Calculated properties

tetragonal CuAuAl₂Se₄ (I4̄2m, #121)
functional: r²SCAN
one-dimensional r.m.s. amplitude of vibration of copper atoms at 0 K: 0.057 Å
one-dimensional r.m.s. amplitude of vibration of gold atoms at 0 K: 0.063 Å
one-dimensional r.m.s. amplitude of vibration of aluminum atoms at 0 K: 0.054 Å
one-dimensional r.m.s. amplitude of vibration of selenium atoms at 0 K: 0.045 Å